rhombohedral La2Rh [R-3m, rhombohedral]; PET-OMat-S (machine-learned potential); minimum optical phonon frequency ω_min at the Γ point (imaginary modes negative): 69.25 cm^-1
monoclinic AlAs5B2Ga2 [Cm, monoclinic]; HSE06 hybrid DFT; theoretical electronic band gap: 1.08 eV
NbRhAs2 [Pnma], (001) surface, 12.7 Å film; mBEEF; electron work function: 4.69 eV
hexagonal AuKTe [P6_3/mmc, hexagonal], Sb_Te, 1 in 8; PBEsol0 (remark: doubtful); cell spin magnetic moment: 0.000 Bohr magnetons; highest spin moment of any atom: 0.000 Bohr magnetons